Simulation summary

MoW2Se6 (P-6m2, No. 187), (0001)-plane biaxial strain: +0.75% by rev-vdW-DF2 -> electron effective mass 0.60 mₑ
AgS2TaO7 (Cmcm, No. 63), (100)-plane biaxial strain: +1.6% by rev-vdW-DF2 (remark: doubtful) -> electron effective mass 2.29 mₑ
C2H8CdI2N4S2 (P2_1/c, No. 14) by rVV10 -> electron effective mass 0.70 mₑ
Al3Ga2InAs6 (P3m1, No. 156), under uniaxial strain of +0.8% in the [11-20] direction by r2SCAN+D3(BJ) -> electron effective mass 0.16 mₑ
Kr (Fm-3m, No. 225) by HSE06+D3 -> electron effective mass 0.53 mₑ [measured: Kr (solid, Fm-3m): electron mass 0.5 m_e (from Wannier series of methyl iodide impurity, impurity absorption spectra)]
ordered Cd0.2Mg0.8O (I4/mmm, No. 139) by r2SCAN meta-GGA -> electron effective mass 0.37 mₑ
ordered Ba0.25Sr0.5Ca0.25S (Cmmm, No. 65) by MS0 (remark: doubtful) -> electron effective mass 0.45 mₑ
UCdO4 (R-3m) by r2SCAN+SOC (remark: doubtful) -> electron effective mass 4.45 mₑ
AlBaGeH (P3m1, No. 156), under uniaxial strain of +1% in the [0001] direction by DFT-LDA -> electron effective mass 0.25 mₑ
Pb5SrTe6 (C2/m, No. 12), ε_biax = +3% in the (001) plane, all other strains zero by r2SCAN meta-GGA -> electron effective mass 0.21 mₑ
ordered ScIn0.5Ga0.5O3 (R3, No. 146), under uniaxial strain of -0.75% in the [11-20] direction by DFT (PBEsol) -> electron effective mass 0.42 mₑ
ordered Cd0.5Zn0.5Te (Pna2_1, No. 33), under uniaxial strain of -3.6% in the [001] direction, other dimensions fixed by DFT (PBEsol) -> electron effective mass 0.08 mₑ
ordered PbZnSe0.5Te1.5 (P-4m2, No. 115) by HSE06 hybrid DFT -> electron effective mass 0.86 mₑ
LiSb3O8 (C2/m, No. 12) by r2SCAN meta-GGA -> electron effective mass 0.37 mₑ
SeS (P1), at 3 GPa by r2SCAN+D4 -> electron effective mass 0.78 mₑ
ordered Sb2Se1.25S0.25Te1.5 (Cm, No. 8), under uniaxial strain of +3% in the [100] direction, other dimensions fixed by r2SCAN+D3(BJ) (remark: doubtful: the result may have an error that comes from the set-up or the analysis) -> electron effective mass 0.18 mₑ
Al5Sb3Se3 (Pmm2, No. 25) by r2SCAN+D4 -> electron effective mass 0.26 mₑ
CaGe4O9 (C2, No. 5), ε_biax = +1% in the (010) plane, all other strains zero by r2SCAN meta-GGA -> electron effective mass 0.35 mₑ
HgCdMg4S6 (P1, No. 1), at the lattice parameters of Mg4CdHgSe6 by BLYP+D3 -> electron effective mass 0.22 mₑ
BaGa2In2O7 (R32) by LAK -> electron effective mass 0.44 mₑ
C6H5BrN2 (P-1, No. 2), pressurized to 4 GPa by r2SCAN+D3(BJ) (remark: doubtful: the cell isn't fully relaxed) -> electron effective mass 1.35 mₑ
C2H6Hg2O6S2 (C2/c) by HSE06+D3(BJ) -> electron effective mass 0.63 mₑ
C4H9NO4Se (Pc, No. 7), pressurized to 3 GPa by HISS -> electron effective mass 1.70 mₑ
C3H3BrN2S3 (P2_1/m, No. 11) by r2SCAN+D3(BJ) (remark: doubtful) -> electron effective mass 3.53 mₑ